ordered In0.5Ga0.25Al0.25Sb (space group I-4) / MS-B86bl (remark: doubtful: the gap is so narrow that the bands may be inverted) / harmonic mean of the directional hole effective masses 0.043 m0
SrCdO2 (space group P3121) / r²SCAN (remark: doubtful) / harmonic mean of the directional hole effective masses 4.138 m0
Ti2SnO6 (space group P-31m) / GGA-PBEsol / harmonic mean of the directional hole effective masses 1.301 m0 / Hill-averaged shear modulus G_H 111.1 GPa / Young's modulus (Voigt–Reuss–Hill average) 283.3 GPa / single-crystal elastic constant C11 381.4 GPa / single-crystal elastic constant C12 149.0 GPa
CaC4S4 (space group I41/amd) / r²SCAN (remark: doubtful) / harmonic mean of the directional hole effective masses 1.831 m0
SrN3F (space group P21/m) / BEEF-vdW (remark: doubtful) / harmonic mean of the directional hole effective masses 2.716 m0
Rb2PdF2I2 (space group Pmm2) / TM (remark: doubtful) / harmonic mean of the directional hole effective masses 1.207 m0
ordered NaTlSe2.5S0.5 (space group Cm) / r²SCAN (remark: doubtful: it relaxed to a cell whose proportions differ from the given one's by over 8%) / harmonic mean of the directional hole effective masses 1.400 m0 / Hill-averaged shear modulus G_H 9.47 GPa / Young's modulus (Voigt–Reuss–Hill average) 24.38 GPa / Γ-point frequency of the computational cell's topmost phonon branch 335.0 cm⁻¹ / enthalpy of mixing ΔH_mix from the Cm end members NaTlS3 and NaTlSe3 14.32 meV atom⁻¹ / VRH Poisson's ratio 0.288
Hf2SnSSe5 (space group P3m1) / rev-vdW-DF2 / harmonic mean of the directional hole effective masses 0.273 m0
Rb2Ag2ThO4 (space group C2/m) / AM05 / harmonic mean of the directional hole effective masses 1.793 m0
SnGe4Si (space group P3m1) / MGGAC / harmonic mean of the directional hole effective masses 0.152 m0
Zn3TeO2 (space group Cmc21) / r²SCAN / harmonic mean of the directional hole effective masses 0.744 m0 / Γ-point frequency of the computational cell's topmost phonon branch 476.3 cm⁻¹ / enthalpy of mixing ΔH_mix from the P63mc end members ZnO and ZnTe 151.1 meV atom⁻¹
In6Te5S (space group Cm) / r²SCAN+D3(BJ) / harmonic mean of the directional hole effective masses 0.212 m0 / Γ-point frequency of the computational cell's topmost phonon branch 263.4 cm⁻¹ / enthalpy of mixing ΔH_mix from the R-3m end members InTe and InS 11.35 meV atom⁻¹
Ge9Si (space group I-4) / r²SCAN+SOC / harmonic mean of the directional hole effective masses 0.069 m0
MgCu2SiS3Se (space group Cm) / DFT-LDA / harmonic mean of the directional hole effective masses 0.516 m0
Ga3B2P5 (space group Imm2) / r²SCAN / harmonic mean of the directional hole effective masses 0.246 m0
Cs2SeCl4Br2 (space group I4/mmm) / r²SCAN / harmonic mean of the directional hole effective masses 1.954 m0